First-principles data

RPBE//rev-vdW-DF2 predicts that the reaction Ru(CH2CHCHCH2)(PhEt)* + O* → Ru(CH2CHCHCH)(PhEt)* + OH* on Ru(0001) precovered with 5.0 O per nm² (1.59 nm² cell, PhEt: ethylbenzene) (remark: a pose with a barely broken bond is lower; an adsorbed state may be short-lived) has an Ea relative to separately adsorbed reactants of 1.34 eV.

r2SCAN predicts that an O atom (bonded to 2 Ga and 1 Zn; 3.00 Å from the defect) at an O vacancy holding one H (charge +1; as H on metal; the missing O was bonded to 3 Ga; nearest metals Ga at 1.8 Å, Ga at 2.1 Å, Ga at 2.9 Å, Ga at 3.1 Å and Ga at 3.7 Å) in amorphous Ga-Zn oxide (Ga:Zn = 5:1) (remark: such values missed their lab check; a learned potential made the glass; includes a lasting rearrangement of the glass) has a NQCC C_Q for ¹⁷O of 5.72 MHz and a quadrupole asymmetry parameter η of 0.51.

LAK on r2SCAN geometries gives an O atom (bonded to 1 In and 3 Zn at 1.97 to 2.28 Å) in amorphous In-Ga-Zn oxide (In:Ga:Zn = 2:1:3) (defect-free, quenched sample 5) (remark: such values missed their lab check; a learned potential made the glass) a NQCC C_Q for ¹⁷O of -1.20 MHz.

optB88-vdW//rev-vdW-DF2 gives the surface reaction NiCl2* + H* → NiCl* + HCl* on NiSi(010) (setting b < a < c) with a mixed Ni/Si surface termination (remark: this method puts whole depositions too far uphill) a surface reaction energy ΔE, each adsorbate in its own cell of 1.01 eV.

r2SCAN predicts that a Zn atom (bonded to 4 O; 2.49 Å from the defect) at interstitial H (charge +1; as a hydroxyl; nearest metals Zn at 2.5 Å, Zn at 2.5 Å, Zn at 2.5 Å, Zn at 2.8 Å and Zn at 2.8 Å) in amorphous GaZnO_x (Ga/Zn = 1/2) (remark: such values missed their lab check; a learned potential made the glass) has a C_Q (e²qQ/h) of ⁶⁷Zn of 18.2 MHz and a quadrupole asymmetry parameter η of 0.74.

rev-vdW-DF2 gives an ordered monolayer of the carboxylic acid C8H8O2 (R-COOH → RCOO* + ½ H2, R = benzyl) on bare Ir(111) (4.49 molecules per nm², 2 per cell) (remark: this kind of calculation missed its lab check; such tilts were far too large) an average tilt of the tails away from the perpendicular to the surface of 58.5 degrees.

r2SCAN on HSE06 geometries predicts that a vacancy–Zn defect pair (V(Al)–Zn(Al)) in wurtzite aluminum nitride (charge -1, spin 3/2, about Cs symmetry, nucleus: N with 2 Al at 1.83 to 1.84 Å and 1 Zn at 1.97 Å, with the most spin) has an e²Qq/h (¹⁴N) of 5.00 MHz and a local spin population from Voronoi analysis of 0.770 electrons.

PBEsol gives interfacial In in the Mo(110)/Si3N4(0001) coincidence interface (beta polymorph of Si3N4) (one solute atom per 1.05 nm², matched at 15:2 surface cells, rotated by 19.5°, Si3N4 strained by 3.6% and 1.5%) (remark: not checked against measurements; an idealized interface, with no sites tried inside the Si3N4) a segregation energy at the preferred site with respect to the substitutional position in bulk Mo (negative = exothermic) of -1.05 eV.

r2SCAN with a full core hole gives an O atom (neighbours In at 2.01 Å (which has 5 O), In at 2.08 Å (5 O), In at 2.59 Å (6 O)) in a-InGaZnO4 at a low density of 5.53 g/cm³ (defect-free, quenched sample 4, 1 eV broadening, energy scale calibrated to ZnO's measured peak) (remark: not checked against measurements; a learned potential made the glass) an O K-edge absorption intensity at the top of peak 1 of 4 (as a cross section) of 0.91 Mb, a σ_peak (O K-edge, 2nd of 4 peaks) of 0.58 Mb, an O K-edge NEXAFS cross section at the 3rd of 4 maxima of 0.67 Mb and an O K-edge absorption cross section at the 4th of 4 peaks of 0.42 Mb.

HSE06 predicts that an O vacancy with added H and F near the interface of Al2O3 on GaN(0001) (0.8 Å into the amorphous Al2O3 from interface 1, the Ga face, (0001), of GaN against Al2O3) (remark: one site in one model; not checked against measurements) has an Eb relative to isolated H and F atoms (positive if bound), charge state q = +1 before and after binding of 7.19 eV, an Eb relative to isolated H and F atoms (positive if bound), charge state q = 0 before and after binding of 7.56 eV and a binding energy (positive if bound) relative to a free H atom and a free F atom (Fermi level at the CBM of GaN) of 7.56 eV.

HISS predicts that an O dangling bond attached through one Si back-bond near the SiO2/Si(111) interface (4.2 Å into the amorphous SiO2 from interface 1, Fermi level at the VBM of Si, against H2 molecules) (remark: one site in one model; the defect moves or rebonds away from this site; its rebonding leaves an atom further out short of a bond; not checked against measurements) has a formation energy starting from the H-saturated site, charge state q = 0 of 0.44 eV.

r2SCAN + harmonic transition-state theory predicts that non-defect Si-O bond near the interface of a-SiO2 covered by a-La2O3 (2.7 Å into the amorphous SiO2 from interface 1, total charge 0, reaction: Si-O + NH3 → Si-NH2 + H-O) (remark: one path at one site in one model; only H's modes are counted; no tunnelling; not checked against measurements) has a kf,H/kf,D at 125 °C of 4.0, a kf,H/kf,D at 400 °C of 2.4, a kH/kD for the reverse reaction at 125 °C of 3.0 and a kH/kD for the reverse reaction at 400 °C of 2.1.

r2SCAN with semicore states gives a Ga atom (bonded to 4 O at 1.85 to 1.90 Å) in amorphous InGaO_x (In/Ga = 3/1) (defect-free, quenched sample 8) (remark: such values missed their lab check; a learned potential made the glass) a nuclear quadrupole coupling constant C_Q of ⁷¹Ga of 23.1 MHz.

ωB97M-V/C-PCM//B3LYP-D4 predicts that the aqueous-phase hydrolysis of the Si-N linkage by water in the SiF3-NHSi(CH3)3 cluster representing SiCN (3 further explicit waters, in pure water, associative path) (remark: this method missed its lab check; the change with temperature is unreliable; rough, as its top isn't a saddle; ωB97M-V's Si-N barriers are far below those from measured etch rates) has a decadic logarithm of the Eyring–Polanyi rate per bond in s⁻¹ at 80 °C in neat water of 5.8 and a decadic logarithm of the Eyring–Polanyi rate per bond in s⁻¹ at 160 °C in neat water of 5.4.

HSE06 gives a Hf–C defect pair (Hf(Al)–C(O)) in corundum (aluminum oxide) (in its lowest form at each charge) (remark: not checked against measurements) a change in charged-state formation energy at EF = VBM, q = -1, hydrostatic ΔV/V = -1.5% of 425 meV, a change in charged-state formation energy at EF = VBM, q = -1, hydrostatic ΔV/V = +1.5% of -416 meV, a formation energy at -2% (001) biaxial strain relative to the unstrained crystal, charge state -1, Fermi level at the valence band maximum of 934 meV, a formation energy at +2% (001) biaxial strain relative to the unstrained crystal, charge state -1, Fermi level at the valence band maximum of -1097 meV, a change in defect formation energy at -1% strain under uniaxial stress along [100] for charge state -1, most favorable orientation, Fermi level at the VBM of 153 meV and a change in defect formation energy at +1% strain under uniaxial stress along [100] for charge state -1, most favorable orientation, Fermi level at the VBM of -204 meV.

r2SCAN+rVV10 predicts that the band of the symmetric Si-C stretch of CH3 bonded to Si (mixed with the symmetric Si-O stretch of O bonded to two Si; one mode per cell) at the reacting site before the step O-SiMe3* + Sn(NMe2)4 → O-Sn(NMe2)3* + SiMe3(NMe2) (earlier: SiMe3(NMe2) binds at O-H and loses NMe2 as HNMe2) on low-cristobalite SiO2(101) (single-silanol coverage: 4.9 nm⁻²) (1.6 nm² cell) (remark: such values missed their lab check in r2SCAN+rVV10; less sure, as it couples to atoms that were held) has a vibrational frequency in the harmonic approximation of 600 1/cm and a harmonic freq. (deuterated, H → D) of 545 1/cm.